Simulation summary

crystal & symmetry & case & theory & remark & result \\
\hline
beta-Si$_{3}$N$_{4}$ & - & silicon-site niobium, charge 0, spin 1/2, about Cs symmetry, nucleus: Si with 4 N at 1.73 to 1.75 Å, 4.58 Å from the atom with the most spin & HSE06 & - & site spin magnetisation (Voronoi-cell integration) 0.004 electrons; integrated s spin density inside the atomic PAW sphere 0.001 electrons; p contribution to the site's PAW-sphere spin magnetisation 0.002 electrons \\
3C-SiC & F-43m & P on Si's site next to interstitial H, 3C polytype, charge +1, spin 1/2, about C3v symmetry, nucleus: P with 1 H at 1.72 Å and 3 C at 1.77 Å, part of the defect and with the most spin & HSE06 & this charge is never the stable one & site spin magnetisation (Voronoi-cell integration) 0.376 electrons; integrated s spin density inside the atomic PAW sphere 0.022 electrons; p contribution to the site's PAW-sphere spin magnetisation 0.264 electrons; d-projected spin magnetization within the atom's PAW sphere 0.007 electrons \\
Hf1 O4 Zr1 & #7 & hafnium-site tantalum, polar orthorhombic phase, Hf and Zr in alternate (001) planes, charge -1, spin 1, about C1 symmetry, nucleus: Hf with 7 O at 2.05 to 2.22 Å, 3.48 Å from the atom with the most spin & DD-PBE0 on HSE06 geometries & - & site spin magnetisation (Voronoi-cell integration) 0.011 electrons \\
zinc-blende SiGe & F-43m & interstitial Mn, an ordered alloy, charge +2, spin 5/2, about Td symmetry, nucleus: Ge with 4 Si at 2.40 Å, 4.91 Å from the atom with the most spin, mean of 4 alike & PBEsol on HSE06 geometries & - & site spin magnetisation (Voronoi-cell integration) 0.025 electrons \\
monoclinic ZrO$_{2}$ & #14 & vacancy on the oxygen sublattice adjacent to zirconium-site niobium, charge -1, spin 1, on the O site with 4 Zr at a mean 2.21 Å, about C1 symmetry, nucleus: Zr with 6 O at 2.01 to 2.32 Å, 3.3 Å from the atom with the most spin & HSE06 & - & site spin magnetisation (Voronoi-cell integration) -0.011 electrons; integrated s spin density inside the atomic PAW sphere -0.003 electrons; p contribution to the site's PAW-sphere spin magnetisation -0.001 electrons; d-projected spin magnetization within the atom's PAW sphere -0.004 electrons \\
monoclinic HfO$_{2}$ & #14 & hafnium-site silicon adjacent to hafnium-site indium, charge 0, spin 1/2, about C1 symmetry, nucleus: Hf with 7 O at 2.03 to 2.25 Å, 2.22 Å from the atom with the most spin & HSE06 & a lower, rearranged state exists & site spin magnetisation (Voronoi-cell integration) -0.015 electrons; integrated s spin density inside the atomic PAW sphere -0.001 electrons; p contribution to the site's PAW-sphere spin magnetisation -0.001 electrons; d-projected spin magnetization within the atom's PAW sphere -0.014 electrons \\
rutile SnO$_{2}$ & - & tin-site manganese, charge +1, spin 2, about C2v symmetry, nucleus: Sn with 6 O at 2.06 to 2.09 Å, 3.16 Å from the atom with the most spin, mean of 2 alike & HSE06 & - & site spin magnetisation (Voronoi-cell integration) 0.006 electrons; integrated s spin density inside the atomic PAW sphere 0.006 electrons; p contribution to the site's PAW-sphere spin magnetisation 0.003 electrons \\
diamond-cubic Ge & - & nitrogen–vacancy pair, at the measured lattice, charge -2, spin 1/2, about Cs symmetry, nucleus: Ge with 4 Ge at 2.46 to 2.50 Å, 4.44 Å from the atom with the most spin, mean of 2 alike & HSE06 & probably depends on the cell's size; sensitive to the k-mesh & site spin magnetisation (Voronoi-cell integration) 0.014 electrons; integrated s spin density inside the atomic PAW sphere 0.002 electrons; p contribution to the site's PAW-sphere spin magnetisation 0.007 electrons \\
w-AlN & - & nitrogen-site selenium, charge 0, spin 1/2, about Cs symmetry, nucleus: Se with 4 Al at 2.28 to 2.36 Å, part of the defect, 2.36 Å from the atom with the most spin & DD-PBE0 on HSE06 geometries & - & site spin magnetisation (Voronoi-cell integration) 0.000 electrons \\
hexagonal La$_{2}$O$_{3}$ & #164 & oxygen-site nitrogen adjacent to lanthanum-site aluminum, charge +2, spin 1/2, on the O site with 4 La at a mean 2.39 Å, about C1 symmetry, nucleus: La with 6 O at 2.31 to 2.70 Å and 1 N at 2.65 Å, 2.65 Å from the atom with the most spin & r²SCAN on HSE06 geometries & - & site spin magnetisation (Voronoi-cell integration) 0.002 electrons \\
rutile GeO$_{2}$ & - & vacancy on the germanium sublattice adjacent to germanium-site antimony, charge -2, spin 1/2, about C1 symmetry, nucleus: O with 2 Ge at 1.77 to 1.78 Å, 2.94 Å from the atom with the most spin & r²SCAN on HSE06 geometries & - & site spin magnetisation (Voronoi-cell integration) 0.030 electrons \\
zircon-type HfSiO$_{4}$ & - & oxygen-site nitrogen adjacent to silicon-site boron, charge -1, spin 1/2, about Cs symmetry, nucleus: Hf with 7 O at 2.11 to 2.36 Å and 1 N at 2.24 Å, 2.24 Å from the atom with the most spin & DD-PBE0 on HSE06 geometries & - & site spin magnetisation (Voronoi-cell integration) -0.007 electrons \\